1. Pt4Ag(110) slab (space group I4/m, No. 87), film thickness 13.3 Å: HISS+SOC density of states within about 0.2 eV of the Fermi level 0.658 states/eV per atom
2. PtCu2Al2 (space group P3m1), (11-20) surface, 8.1 Å film: HISS+SOC density of states within about 0.2 eV of the Fermi level 0.334 states/eV per atom
3. CaIn2Ir4Sn4(001) slab (space group I-42m, No. 121), film thickness 9.6 Å: r2SCAN+SOC (remark: doubtful) density of states within about 0.2 eV of the Fermi level 0.537 states/eV per atom
4. Pt3Ag2(110) slab (space group I4/mmm, No. 139), film thickness 5.9 Å: r2SCAN+D3(BJ)+SOC density of states within about 0.2 eV of the Fermi level 1.009 states/eV per atom
5. NaReF6(001) slab (space group Fm-3m, No. 225), film thickness 4.2 Å: PBEsol density of states within about 0.2 eV of the Fermi level 0.805 states/eV per atom, spin polarisation near the Fermi level 100 %, largest spin moment on one atom 1.043 μB
6. BaPdIn(110) slab (space group C2/m, No. 12), film thickness 8.8 Å: HSE06 density of states within about 0.2 eV of the Fermi level 0.476 states/eV per atom
7. Y4PdZn2Al(10-10) slab (space group R-3m, No. 166), film thickness 5.7 Å: r²SCAN density of states within about 0.2 eV of the Fermi level 0.691 states/eV per atom
8. ordered HfSb0.5As0.25P0.25(11-20) slab (space group P-3m1, No. 164), film thickness 5.7 Å: PBEsol density of states within about 0.2 eV of the Fermi level 0.392 states/eV per atom
9. Pd4Au5, (100) thin film, t_film ≈ 8 Å, surface ∥ parent {110}_cubic: MGGAC density of states within about 0.2 eV of the Fermi level 0.666 states/eV per atom
10. Au8CuGe2 (space group C2/m), (010) surface, 10.6 Å film: LDA density of states within about 0.2 eV of the Fermi level 0.360 states/eV per atom
11. Ti5WZn2(100) slab (space group I4/mmm, No. 139), film thickness 6.8 Å: PBEsol density of states within about 0.2 eV of the Fermi level 1.413 states/eV per atom
12. IrRh3, (111) film, about 11 Å thick, with Sb for the outermost Ir: LDA density of states within about 0.2 eV of the Fermi level 1.255 states/eV per atom
13. Cr2Al(10-10) slab (space group P-3m1, No. 164), film thickness 3.5 Å: r²SCAN density of states within about 0.2 eV of the Fermi level 0.830 states/eV per atom
14. YPt2Cu2(100) slab (space group I4/mmm, No. 139), film thickness 5.6 Å: HSE06 (remark: doubtful) density of states within about 0.2 eV of the Fermi level 0.213 states/eV per atom
15. Ba3MnSb2O6(10-10) slab (space group P-3m1, No. 164), film thickness 5.0 Å: r²SCAN density of states within about 0.2 eV of the Fermi level 0.303 states/eV per atom, spin polarisation near the Fermi level 93.21 %, largest spin moment on one atom 3.318 μB
16. Co3CuAl4 (space group P4/mmm, No. 123): HSE06 density of states within about 0.2 eV of the Fermi level 0.241 states/eV per atom
17. NbMoN (space group P3m1): HSE06 density of states within about 0.2 eV of the Fermi level 0.513 states/eV per atom, mean Fermi velocity 6.826 10⁵ m/s
18. PdAl, (110) thin film, approximately 10 Å thick, with Zn on the outermost Al sites: HSE06 density of states within about 0.2 eV of the Fermi level 0.241 states/eV per atom
19. Co4NiAl3 (space group R3m, No. 160): r²SCAN density of states within about 0.2 eV of the Fermi level 0.721 states/eV per atom, spin polarisation near the Fermi level -56.71 %, largest spin moment on one atom 2.047 μB
20. Ta3WMo2(101) slab (space group P4/mmm, No. 123), film thickness 12.1 Å: SOGGA density of states within about 0.2 eV of the Fermi level 0.904 states/eV per atom
21. Fe4B3 (space group C2/c), (001) surface, 3.7 Å film: LDA density of states within about 0.2 eV of the Fermi level 0.821 states/eV per atom, spin polarisation near the Fermi level -36.08 %, largest spin moment on one atom 2.442 μB
22. Ru3Ir2NiAl2, (110) thin film, approximately 8 Å thick, indexed in the ordered unit cell, with Ti on the outermost Al sites: r²SCAN density of states within about 0.2 eV of the Fermi level 0.820 states/eV per atom
23. Mg4Rh3Cu (space group I4/mmm, No. 139): PBEsol density of states within about 0.2 eV of the Fermi level 0.348 states/eV per atom, shear modulus (Hill average) 57.08 GPa, Young's modulus (Hill average) 146.8 GPa, elastic constant C11 206.3 GPa, elastic constant C12 46.16 GPa, elastic constant C13 90.51 GPa
24. YPtPdIn, (110) thin film, approximately 12 Å thick, with Al on the outermost In sites: HSE06 (remark: doubtful) density of states within about 0.2 eV of the Fermi level 0.500 states/eV per atom
25. ZrFe6Ge6(10-11) slab (space group P6/mmm, No. 191), film thickness 3.8 Å: PBEsol (remark: not the ground state) density of states within about 0.2 eV of the Fermi level 0.910 states/eV per atom, spin polarisation near the Fermi level 5.34 %, largest spin moment on one atom 2.285 μB
26. HfZrN (space group P3m1), (11-20) surface, 4.8 Å film: r²SCAN density of states within about 0.2 eV of the Fermi level 0.740 states/eV per atom
27. Sc2Se (space group P63/mmc): LDA density of states within about 0.2 eV of the Fermi level 1.782 states/eV per atom
28. LaGa4Al(110) slab (space group Cmcm, No. 63), film thickness 4.3 Å: HSE06 density of states within about 0.2 eV of the Fermi level 0.409 states/eV per atom
29. Fe2Co2Ge, (0001) film, about 12 Å thick (on the ordered crystal's own axes), with Ni for the outermost Fe: PBEsol density of states within about 0.2 eV of the Fermi level 0.929 states/eV per atom, spin polarisation near the Fermi level -36.72 %, largest spin moment on one atom 2.425 μB
30. Hf4MnRh3 (space group P4/mmm, No. 123): HISS density of states within about 0.2 eV of the Fermi level 0.481 states/eV per atom
31. Ni4ZnAl(100) slab (space group C2/m, No. 12), film thickness 11.5 Å: HSE06 density of states within about 0.2 eV of the Fermi level 0.463 states/eV per atom
32. V2CS2 (space group P-3m1), sheet, 2 layers: rMS-RPBEl density of states within about 0.2 eV of the Fermi level 0.324 states/eV per atom